Q: What does HSE give for the (121) ZnInCrS$_{4}$ surface (space group Imma) (outermost layer half a layer of S, subsurface half a layer of Cr, half a layer of S and S, from the bulk band edges)?
A: The ionization potential is 6.91 eV.

Q: What does r²SCAN give for the (110) Ca$_{2}$Ti$_{3}$O$_{8}$ surface (space group C2/m) (outermost layer O, subsurface O and CaTi, from the bulk band edges)?
A: The ionization potential is 6.43 eV.

Task: estimate the HSE result for the (011) surface of CsCuBr3 (space group C2221) (ending in Br over Cu (out of CuBr), half a plane of Br, Br (out of CuBr) and Br, from the bulk band edges).
Answer: ionization potential 7.24 eV

Q: What does r²SCAN give for the (10$\bar{2}$) NaHSeO$_{4}$ surface (space group P2$_{1}$/c) (outermost layer half a layer of O, subsurface H, from the bulk band edges)?
A: The ionization potential is 8.42 eV.

Task: estimate the r²SCAN result for the (101) YPS surface (space group Pnma) (outermost layer Y, subsurface Y and S, from the bulk band edges).
Answer: ionization potential 4.10 eV

Task: estimate the r2SCAN+U result for the (110) CaFe$_{5}$O$_{7}$ surface (space group Cmcm) (outermost layer half a layer of O, subsurface half a layer of Fe, half a layer of O and 2 O, from the bulk band edges).
Answer: ionization potential 4.38 eV

Task: estimate the HSE result for the (100) surface of Mg(NH3)(H5BN)2 (space group P21/c) (ending in half a plane of H over half a plane of H, N, half a plane of H and B, from the bulk band edges).
Answer: ionization potential 5.95 eV

Q: What does r2SCAN+rVV10 give for the (101) surface of CH3NH3AsO2·H2O (space group P21) (ending in H (out of HN) over O, half a plane of H, 2 H, O, 2 H, HN and C, from the bulk band edges)?
A: The ionization potential is 4.73 eV.

Q: What does HSE give for the (10$\bar{1}$) Lu$_{6}$Ge$_{4}$O$_{17}$ surface (space group P2/c) (outermost layer O (out of LuO$_{3}$), subsurface O, Ge, Lu, 2 O, LuO$_{2}$ (out of LuO$_{3}$) and LuO, from the bulk band edges)?
A: The ionization potential is 8.08 eV.

Q: What does HSE give for the (110) surface of AuGeP (space group C2) (ending in P over Au, from the bulk band edges)?
A: The ionization potential is 5.49 eV.

Task: estimate the r2SCAN+U result for a (001) slab of stibivanite-2O (VSb$_{2}$O$_{5}$) (outermost layer half a layer of O, subsurface half a layer of Sb, half a layer of V, half a layer of O, half a layer of O, O, half a layer of O, half a layer of V, half a layer of Sb, 2 Sb, V, 2 O, half a layer of O and 4 O, from the bulk band edges).
Answer: ionization potential 5.47 eV

Task: estimate the r²SCAN result for a (10$\bar{1}$3) slab of strontium hexaaluminate (SrAl$_{12}$O$_{19}$) (outermost layer half a layer of O, subsurface SrAl, O, Al, 2 O, 2 Al (out of 3 Al) and Al$_{2}$O$_{2}$, from the bulk band edges).
Answer: ionization potential 6.09 eV

Task: estimate the HSE result for the (001) surface of BaRh2Ge4S6 (space group Pbca) (ending in GeS over Ge, from the bulk band edges).
Answer: ionization potential 5.60 eV

Q: What does r2SCAN+rVV10 give for the (100) Ga(NH$_{3}$)F$_{3}$ surface (space group Aem2) (outermost layer half a layer of F, subsurface H$_{2}$F, from the bulk band edges)?
A: The ionization potential is 9.64 eV.

Task: estimate the HSE result for the (100) cubic perovskite SrZrO$_{3}$ surface (outermost layer ZrO$_{2}$, subsurface SrO, from the bulk band edges).
Answer: ionization potential 5.51 eV

Task: estimate the r2SCAN+rVV10 result for the (20$\bar{1}$) C$_{12}$H$_{9}$I$_{2}$N$_{3}$Pb surface (space group Cc) (outermost layer H, subsurface H and C$_{2}$I, from the bulk band edges).
Answer: ionization potential 5.39 eV

Q: What does HSE give for the (101) stannite-type Cu$_{2}$ZnSnS$_{4}$ surface (outermost layer half a layer of Zn, subsurface S, from the bulk band edges)?
A: The ionization potential is 5.70 eV.
Experimentally, Cu2ZnSnS4 (I-4) has an ionisation energy of 5.28 eV (single crystal, XPS).

Q: What does r2SCAN+rVV10 give for the (100) Cs$_{2}$AgSbCl$_{6}$ double perovskite surface (space group Fm$\bar{3}$m) (outermost layer half a layer of Cs$_{2}$Cl$_{2}$, subsurface AgSbCl$_{4}$, from the bulk band edges)?
A: The ionization potential is 4.04 eV.

Q: What does HSE give for the (100) CoB$_{2}$O$_{4}$ surface (space group C2/c) (outermost layer B, subsurface 2 O, from the bulk band edges)?
A: The ionization potential is 6.95 eV.

Task: estimate the r²SCAN result for the (10$\bar{1}$) Ba$_{2}$In$_{2}$O$_{5}$ surface (space group C2/c) (outermost layer Ba$_{2}$O$_{2}$, subsurface In$_{2}$O$_{3}$, from the bulk band edges).
Answer: ionization potential 3.44 eV

Task: estimate the r²SCAN result for the (100) LiAsO$_{3}$ surface (space group C2/c) (outermost layer half a layer of Li, subsurface O, from the bulk band edges).
Answer: ionization potential 6.84 eV

Q: What does r2SCAN+rVV10 give for the (11$\bar{1}$) Ba$_{3}$Se$_{4}$I$_{2}$ surface (space group C2/c) (outermost layer I, subsurface Se, from the bulk band edges)?
A: The ionization potential is 4.77 eV.

Task: estimate the HSE result for the (102) surface of MgMnGa4Se8 (space group P-4) (ending in MgGa2Se3 over Se, from the bulk band edges).
Answer: ionization potential 6.59 eV

Task: estimate the r²SCAN result for the (100) Ca$_{2}$BN$_{2}$H surface (space group Pnma) (outermost layer Ca, subsurface H, from the bulk band edges).
Answer: ionization potential 3.58 eV

Task: estimate the r2SCAN+rVV10 result for the (001) Cu$_{2}$Ga$_{2}$Te$_{3}$Se surface (space group C2) (outermost layer Cu, subsurface Te, from the bulk band edges).
Answer: ionization potential 4.77 eV

Q: What does r²SCAN give for the (001) alpha-LaS$_{2}$ surface (space group P2$_{1}$/c) (outermost layer LaS, subsurface S, from the bulk band edges)?
A: The ionization potential is 4.38 eV.

Q: What does HSE give for the (001) surface of RbCrI3 (space group C2/c) (ending in I over Cr, from the bulk band edges)?
A: The ionization potential is 6.52 eV.

Task: estimate the HSE result for the (100) Sr$_{3}$Fe$_{2}$WO$_{9}$ surface (space group C2/m) (outermost layer O, subsurface O, from the bulk band edges).
Answer: ionization potential 6.41 eV

Task: estimate the HSE result for the (100) Rh2O3(II)-type Al$_{2}$O$_{3}$ surface (outermost layer O, subsurface Al, from the bulk band edges).
Answer: ionization potential 7.79 eV

Q: What does HSE give for the (114) EuBi$_{2}$O$_{4}$Br surface (space group P4/mmm) (outermost layer BiO$_{2}$, subsurface EuBr, from the bulk band edges)?
A: The ionization potential is 6.05 eV.

Q: What does r²SCAN give for the (010) surface of AlSiP3 (space group Pnma) (ending in half a plane of P over SiP, from the bulk band edges)?
A: The ionization potential is 5.19 eV.

Task: estimate the HSE result for the (100) LiEu$_{2}$(CN$_{2}$)Br$_{3}$ surface (space group Fd$\bar{3}$m) (outermost layer half a layer of Br, subsurface Br, from the bulk band edges).
Answer: ionization potential 5.09 eV